DFT results

crystal  symmetry  functional  minimum Co–Si interatomic distance [Å]  minimum Y–Co interatomic distance [Å]  minimum Y–Si interatomic distance [Å]
Y3Co2Si4  C2/m  r²SCAN  2.26  2.90  2.91